First-principles data

compound & symmetry & system & functional & remark & highest phonon wavenumber at q = 0 (without LO–TO splitting) [1/cm] \\
\hline
Hf1 Se4 Ti1 & #10 & -2% biaxial strain parallel to (100) & r2SCAN+D3(BJ) & without LO-TO splitting & 288 \\
HfPd2Mn & I4/mmm & - & DFT-PBEsol & doubtful: differences from other cells or methods may come from unequal k-meshes, smearings or other settings; without LO-TO splitting & 210 \\
Pt2 W1 & #139 & - & DFT-r2SCAN & without LO-TO splitting & 178 \\
KLiZnSe2 & I-4m2 & - & DFT-PBEsol & without LO-TO splitting & 380 \\
BaCuAs2 & Cmcm & - & DFT-PBEsol & without LO-TO splitting & 201 \\
antiperovskite Mg3NBi & - & pressure: 5 GPa & DFT-PBEsol & without LO-TO splitting & 472 \\
Ir1 Pd1 & #187 & - & DFT-PBEsol & without LO-TO splitting & 214 \\
Ag1 Bi1 Mg1 & #12 & - & PET-OMat-S (machine-learned potential) & without LO-TO splitting & 228 \\
Au1 Ga1 O2 & #194 & - & DFT-PBEsol & without LO-TO splitting & 692 \\
Eu2 O2 Se1 & #164 & under uniaxial strain of -1% in the [11-20] direction & DFT-r2SCAN & without LO-TO splitting & 405 \\
Heusler MnCo2Si & - & - & AM05 & without LO-TO splitting & 333 \\
Al5 As3 O3 & #25 & - & SevenNet-0 (machine-learned potential) & without LO-TO splitting & 891 \\